With transition-state theory on HSE06-D3(BJ)//r2SCAN+rVV10 (no better than guessing on published processes), we obtain for the initial uptake of tricarbonyl(trimethylenemethane)ruthenium with no inhibitor on (2×1)-reconstructed Ge(100) with each dimer atom capped by a single H compared with amorphous SiO$_2$ bearing 4.1 OH/nm² (p$_{precursor}$ = 10 Pa) (remark: r2SCAN+rVV10 missed its lab check on sticking probabilities; first steps on ideal surfaces, not a film's selectivity; one patch of a glass that a learned potential made; the reference surface relaxed to a lower form; the slab has a lower form; this approach missed its lab check on selectivity) a log10 uptake rate ratio (H-terminated Ge/SiO$_2$) at 150 °C of -9.2.